DFT results

crystal  system  functional  remark  XPS chemical shift of Ru 3d5/2 from the substrate component [eV]  initial-state Ru 3d5/2 chemical shift referenced to the substrate signal [eV]  final-state term of ΔE<sub>B</sub>(Ru 3d5/2) relative to the substrate peak [eV]
bare RuAl(110)  surface Ru atom (bonded to 6 Al and 4 Ru, and to Cl of the adsorbate; 0.1 Å above the adsorbate-free surface's top heavy atom; one of 2 alike) beside reacted SiH3Cl (split into SiH (on Ru), 2 × H (on Ru) and Cl (on Al and Ru)), coverage 1.00 per nm²  r2SCAN ΔSCF on r2SCAN+rVV10 geometries  its lab check passed, but had no case like this; other products may be lower  0.00  0.13  -0.13